Computed values

| Crystal | System | Theory | Remark | Result |
|---|---|---|---|---|
| clean α-Al2O3(1-102) surface | ordered monolayer of the thiol C8H18S (R-SH → RS* + H*, R = octyl, H* on a surface anion) | rev-vdW-DF2 | not checked against measurements; a small difference, which magnifies errors | reaction energy per added molecule (on going from 2.74 to 4.11 per nm², negative if favourable) -2.3 eV |
| hydroxylated rutile SnO2(110), with 4.7 terminal OH and 4.7 bridging OH per nm² | ordered monolayer of the aminosilane C10H17NSi (O-H* + R-SiMe2(NMe2) → O-SiMe2R* + HNMe2, R = phenyl) | r2SCAN+rVV10 on rev-vdW-DF2 geometries | not checked against measurements; sensitive to the slab's thickness; a small difference, which magnifies errors | reaction energy per added molecule (on going from 2.33 to 3.11 per nm², negative if favourable) 1.2 eV |